{"compound": "monoclinic ScTaCl₈", "space_group": "P2", "method": "PBE+D3(BJ)", "mean distance from the Sc site to its 6 nearest neighbours [Å]": 2.535}
{"compound": "monoclinic Sc₂Sb₂SeTe₅", "space_group": "Cm", "method": "PBE+D3(BJ)", "mean distance from the Sc site to its 6 nearest neighbours [Å]": 2.921}
{"compound": "monoclinic Cu₂InScO₄", "space_group": "C2/m", "method": "DFT (PBEsol)", "mean distance from the Sc site to its 6 nearest neighbours [Å]": 2.118}
{"compound": "monoclinic Sb₂ScAlO₆", "space_group": "C2/m", "method": "DFT (PBEsol)", "mean distance from the Sc site to its 6 nearest neighbours [Å]": 2.032}